Calculated properties

Q: What does PBEsol on r2SCAN+rVV10 geometries give for a Pca2_1 ZrO$_{2}$ (111) slab in vacuum (6 cation layers) (polar axis c, with 1 × (OH⁻ added on the positive face and H⁺ added on the negative face), doped with 1 Sr for Zr and 1 O vacancy per 46 Å² cell, dopants in the outermost cation layer at the polarization's positive face) (remark: not checked against measurements; includes a lasting rearrangement of the host)?
A: The ΔE$_{sol}$ (host + rock-salt SrO → doped host + monoclinic ZrO$_{2}$) is -1.708 eV per Sr.

Q: What does PBE0-D3(BJ)//ωB97X-D3(BJ) give for the gas-phase abstraction Co(EtCp)2 + H → Co(cyclo[C(CH2CH2)CHCHCHCH])(EtCp) + H2 (remark: the same calculation in ωB97M-V missed its lab check on transition metals' reaction enthalpies; a species has a lower, rearranged form)?
A: The enthalpy of reaction at 298 K is -8.0 kJ mol⁻¹.

Q: What does r2SCAN meta-GGA give for monoclinic ZrO$_{2}$, space group P21/c, doped with yttrium (12.5% of cation sites) and containing 3.12% compensating oxygen vacancies (clamped to the polar phase's (001) plane at +2% biaxial strain, in its own lowest orientation, one quasi-random Zr28Y4O62 cell) (remark: not checked against measurements; a more distorted form of the stress-free polar phase is lower)?
A: The energy relative to the polar orthorhombic Pca2_1 film is -72.6 meV per formula unit.

Q: What does rev-vdW-DF2 give for Co(tmeda)Cl2 adsorbed on Si-terminated CoSi2(111) precovered with 6.1 I per nm² (1.49 nm² cell, tmeda: tetramethylethylenediamine) (remark: this method missed its lab check on clean surfaces; an adsorbed state may be short-lived; the clean surface was searched harder than the layer; it binds differently on the clean surface)?
A: The adsorption energy penalty vs. the clean surface (positive = weaker binding) is 1.99 eV.

Task: estimate the r2SCAN meta-GGA result for Al-site Ni in ordered In$_{0.25}$Al$_{0.75}$P (P-43m) (an ordered alloy).
Answer: net atomic charge of Ni from Bader analysis, defect charge state +2 0.31 e, net atomic charge of Ni from Bader analysis, defect charge state 0 0.48 e, net atomic charge of Ni from Bader analysis, defect charge state -1 0.49 e and net atomic charge of Ni from Bader analysis, defect charge state -2 0.28 e

Q: What does self-consistent HSE06 on r2SCAN+rVV10 geometries give for a shorted capacitor of tetragonal (P4mm) BaTiO3 (001) between Rh-ended RhAl(001) electrodes (17 cation planes thick, ending in BaO, CsCl-type RhAl strained to fit the film, abrupt single-domain model) (remark: not checked against measurements; the electrode is strained by up to 5.7%; a hybrid is unreliable in the metal)?
A: The internal electric field along the film normal (positive along the polarization) is -0.2 MV/cm.

Task: estimate the HSE06 hybrid DFT result for an O vacancy close to the o-HfO$_{2}$(100)/a-Al$_{2}$O$_{3}$ heterointerface (1.3 Å into the amorphous Al2O3 from interface 1, at a site bonded to 3 Al) (remark: one site in one model).
Answer: total spin magnetisation in charge state +1 1 μ_B, R$_{min}$(Al-Al) across the vacancy (charge +1) 3.38 Å and largest atomic Hirshfeld spin population, on Al, charge state +1 0.46 μ_B

Task: estimate the r2SCAN meta-GGA result for PtAl$_{2}$ (platinum dialuminide) (Fm-3m) (fluorite-type structure, under a constant hydrostatic tension of 2 GPa, in tension along [111], other stresses relaxed, stress and strain counted from the hydrostatic state).
Answer: smallest Christoffel matrix eigenvalue ρv² over all directions at 15% tensile strain 2.9 GPa

Q: What does GGA-PBEsol give for Sr-site co-substituted SrTiO$_{3}$ perovskite (1 Bi + 1 Na, 8-f.u. cell) (lowest arrangement found, stress-free, space group P1, pseudocubic axes a ≤ b ≤ c) (remark: not checked against measurements; functionals give different space groups; the cell is polar, so this may be a frozen ferroelectric's response; omits the quantum motion that keeps real SrTiO3 non-polar; includes local shifts around the defects)?
A: The ionic polarisation using formal charges is 26.4 μC cm⁻².

Q: What does HSE06+D3(BJ) give for the O interstitial near the amorphous HfO$_{2}$/monolayer WSe$_{2}$ interface (0.1 Å into the monolayer WSe2 from interface 1, bonded to 1 Hf + 1 Se at charge 0, bonded to 3 Hf at charge -2, Fermi level at the VBM of monolayer WSe2, against O2 molecules) (remark: one site in one model; includes a wider rearrangement of the stack; not converged with the cell's size; not checked against measurements)?
A: The E^f (q = 0) is -0.49 eV and the E^f (q = -1) is 0.24 eV.

Q: What does PBEsol ΔSCF on r2SCAN+rVV10 geometries give for a Si atom (bonded to 4 F, and to O of the surface) of intact adsorbed SiF4 on bare monoclinic HfO2(001) (coverage 0.95 per nm²) (remark: its lab check passed, but had no case like this; the surface is metastable, as it has a lower form; at best metastable, as a reacted form is lower; a bond of the surface opens)?
A: The Si 2p3/2 BE (vs. E$_{vac}$ of the adsorbate-free surface, one-point calibration to experiment) is 109.80 eV.

Q: What does DD-r2SCAN give for Sc on Hf's site next to a vacancy of O in HfZrO4 (Pc) (on the O site with 2 Hf + 1 Zr neighbours at a mean 2.11 Å, net spin 1 μB at charge 0 and 0 μB at charge -1, in a metastable form at charge -1) (remark: such barriers missed their lab check, and real ones can be far lower)?
A: The classical barrier to electron trapping by the defect in charge state 0, from configuration-coordinate curves is 0.12 eV and the activation barrier for capture of an electron at charge 0, Marcus model is 0.08 eV.